Computed values

Task: estimate the PBEsol on HSE06 geometries result for the copper interstitial adjacent to a gallium-on-aluminum substitution in alpha-Al₂O₃ (charge 0, spin 1/2, about C3 symmetry, nucleus: Al with 6 O at 1.87 to 1.95 Å and 1 Cu at 2.28 Å, 4.37 Å from the atom with the most spin) (remark: this charge is never the stable one; the isotropic part lacks core polarization).
Answer: ²⁷Al isotropic hyperfine coupling constant 3.82 MHz and ²⁷Al anisotropic hyperfine constant b (A∥ = a + 2b) 0.80 MHz

Task: estimate the r²SCAN on HSE06 geometries result for a zirconium-on-aluminum substitution adjacent to an oxygen-on-nitrogen substitution in AlN (charge -1, spin 1/2, about Cs symmetry, nucleus: Al with 4 N at 1.87 to 1.89 Å, 2.95 Å from the atom with the most spin, mean of 2 alike) (remark: the isotropic part lacks core polarization).
Answer: ²⁷Al isotropic hyperfine coupling constant 6.09 MHz and ²⁷Al anisotropic hyperfine constant b (A∥ = a + 2b) 0.91 MHz